Q: What does DFT (LDA) give for Mg2CdZn3Te6 (P3m1) (+1.6% biaxial strain in the (0001) plane)?
A: The V/N is 30.9 Å^3/atom.